With PET-OMat-S (machine-learned potential), we obtain for MgIr2Sn2 (space group P-3m1) (-1.5% biaxial strain in the (11-20) plane) an energy relative to the unstrained cell of 6.133 meV/atom and a mean in-plane stress, positive in tension of -3.436 GPa.
Calculations on tetragonal Cd$_{3}$SnSe$_{4}$ (space group I$\bar{4}$2m, no. 121) (uniaxial strain ∥ [100]: +2%) with MACE-MPA-0 (machine-learned potential) yield an energy relative to the unstrained cell of 0.538 meV/atom and a uniaxial stress, positive in tension of 0.280 GPa.
Calculations on B1 aluminium nitride (-3.6% (001) biaxial strain) with r2SCAN+D3(BJ)-ATM yield an energy relative to the unstrained cell of 40.19 meV/atom and a mean in-plane stress, positive in tension of -23.68 GPa.
With DFT (PBEsol), we obtain for hexagonal Zn$_{4}$InGaO$_{7}$ (space group P6$_{3}$/mmc, no. 194) (-1.2% (0001) biaxial strain) an energy relative to the unstrained cell of 2.895 meV/atom and a mean in-plane stress, positive in tension of -3.347 GPa.
With PET-MAD-S 1.6 (machine-learned potential), we obtain for orthorhombic In$_{5}$PAs$_{2}$Sb$_{2}$ (space group Imm2, no. 44) ([100], [001] shear strain component = +1.2%) an energy relative to the unstrained cell of 0.457 meV/atom and a shear stress of 0.388 GPa.
With EAM (force field), we obtain for full-Heusler TaFe$_{2}$Al (space group Fm$\bar{3}$m, no. 225) (+2.4% (110) biaxial strain) an energy relative to the unstrained cell of 8.980 meV/atom and a mean in-plane stress, positive in tension of 4.054 GPa.
With PET-MAD-S 1.6 (machine-learned potential), we obtain for tetragonal IrCu$_{8}$ (space group I4/mmm, no. 139) (uniaxial strain ∥ [110]: +0.75%) an energy relative to the unstrained cell of 0.187 meV/atom and a uniaxial stress, positive in tension of 0.681 GPa.
With r2SCAN meta-GGA, we obtain for tetragonal YLuV$_{2}$Se$_{8}$ (space group I$\bar{4}$, no. 82) (-0.75% (001) biaxial strain) an energy relative to the unstrained cell of 0.866 meV/atom and a mean in-plane stress, positive in tension of -0.747 GPa.
Calculations on Mg2SO (space group Cmmm) (+1.8% shear strain between [010] and [100]) with PET-OMAD-S+D3(BJ) (machine-learned potential) yield an energy relative to the unstrained cell of -0.113 meV/atom and a shear stress of 0.020 GPa.
With MACE-MPA-0 (machine-learned potential), we obtain for trigonal CGe$_{2}$Si$_{5}$ (space group P3m1, no. 156) ([11$\bar{2}$0], [1$\bar{1}$00] shear strain component = +0.75%) an energy relative to the unstrained cell of 0.123 meV/atom and a shear stress of 0.281 GPa.
Calculations on orthorhombic NH$_{4}$At (space group Imm2, no. 44) (+2% (001) biaxial strain) with DFT (PBEsol) yield an energy relative to the unstrained cell of 0.810 meV/atom and a mean in-plane stress, positive in tension of 0.358 GPa.
Calculations on orthorhombic InGaPAs (space group Pmm2, no. 25) (uniaxially strained by -3.6% along [001], zero transverse strain) with PET-OMat-S+D3(BJ) (machine-learned potential) yield an energy relative to the unstrained cell of 9.582 meV/atom and a uniaxial stress, positive in tension of -3.547 GPa.
With rVV10, we obtain for rhombohedral InGaS$_{2}$ (space group R3m, no. 160) (uniaxial strain ∥ [0001]: -0.5%) an energy relative to the unstrained cell of 0.071 meV/atom and a uniaxial stress, positive in tension of -0.186 GPa.
Calculations on orthorhombic Hg$_{3}$ZnS$_{2}$Te$_{2}$ (space group Pmm2, no. 25) ((001)-plane biaxial strain: +2.4%, cell clamped out of plane) with Stillinger-Weber (force field) yield an energy relative to the unstrained cell of 11.16 meV/atom and a mean in-plane stress, positive in tension of 2.577 GPa.
Calculations on monoclinic InGaSTe$_{2}$ (space group Cc, no. 9) (-0.5% (001) biaxial strain) with r2SCAN meta-GGA yield an energy relative to the unstrained cell of 0.268 meV/atom and a mean in-plane stress, positive in tension of -0.274 GPa.
Calculations on monoclinic Rb$_{2}$PbCd$_{2}$Se$_{4}$ (space group C2/m, no. 12) (uniaxial strain ∥ [010]: +3%) with r2SCAN meta-GGA yield an energy relative to the unstrained cell of 3.694 meV/atom and a uniaxial stress, positive in tension of 1.242 GPa.
With PET-OMat-S+D3(BJ) (machine-learned potential), we obtain for In5AlAs3Bi3 (space group P3m1) (-3% uniaxial strain along [11-20]) an energy relative to the unstrained cell of 4.381 meV/atom and a uniaxial stress, positive in tension of -1.407 GPa.
Calculations on trigonal InAl$_{2}$NAs$_{2}$ (space group P3m1, no. 156) ((0001)-plane biaxial strain: -1.5%, cell clamped out of plane) with rMS-RPBEl yield an energy relative to the unstrained cell of 6.091 meV/atom and a mean in-plane stress, positive in tension of -3.061 GPa.
Calculations on D019 Fe3Sn (space group P63/mmc) (+2.4% biaxial strain in the (0001) plane, other dimensions held) with MACE-MPA-0 (machine-learned potential) yield an energy relative to the unstrained cell of 10.46 meV/atom and a mean in-plane stress, positive in tension of 4.657 GPa.
Calculations on trigonal InSiTe$_{3}$ (space group P$\bar{3}$1m, no. 162) (+1.6% (0001) biaxial strain) with MACE-MPA-0+D3(BJ) (machine-learned potential) yield an energy relative to the unstrained cell of 4.411 meV/atom and a mean in-plane stress, positive in tension of 1.395 GPa.
With r2SCAN meta-GGA, we obtain for tetragonal MgCu$_{2}$GeSe$_{4}$ (space group I$\bar{4}$2m, no. 121) (uniaxial strain ∥ [001]: +3%) an energy relative to the unstrained cell of 2.699 meV/atom and a uniaxial stress, positive in tension of 1.314 GPa.
Calculations on Ga2TeS (space group P63mc) (+0.8% biaxial strain in the (0001) plane) with r2SCAN+D3(BJ) yield an energy relative to the unstrained cell of 1.135 meV/atom and a mean in-plane stress, positive in tension of 0.865 GPa.
With Stillinger-Weber (force field), we obtain for tiemannite (mercury(II) selenide) (-3% (111) biaxial strain) an energy relative to the unstrained cell of 14.18 meV/atom and a mean in-plane stress, positive in tension of -2.756 GPa.
Calculations on HgZnS2 (space group Pna21) (+1% biaxial strain in the (001) plane) with Stillinger-Weber (force field) yield an energy relative to the unstrained cell of 1.381 meV/atom and a mean in-plane stress, positive in tension of 0.948 GPa.